## BaRh₂B₂ (I4/mmm), neutral B self-interstitial, 25-atom supercell, elemental reference states
HSE06 results
remark: doubtful: it includes the strain energy of another functional's geometry
defect formation energy: 1.34 eV

## Y₃NiSn₅ (P31m), neutral Sn vacancy (9-fold site), 27-atom supercell, elemental reference states
HSE06 results
remark: doubtful: it includes the strain energy of another functional's geometry
defect formation energy: 0.62 eV

## Sr₂MgAg₃Bi₄ (P4̄m2), neutral Ag vacancy (4-fold site), 30-atom supercell, elemental reference states
PET-OMat-S (machine-learned potential) results
defect formation energy: -0.09 eV

## SrPt₃Si₂ (P6₃/mmc), neutral Sr vacancy, 36-atom supercell, elemental reference states
HSE06 results
remark: doubtful: it includes the strain energy of another functional's geometry
defect formation energy: 3.93 eV